Simulation summary

r2SCAN-D4//ωB97X-D3(BJ) gives gaseous Cr(CO)5(NCMe) (name: (acetonitrile)pentacarbonylchromium) (remark: not checked against measurements; the ion may have a lower form) an AEA (anion consists of loosely bound fragments) of 1.42 eV.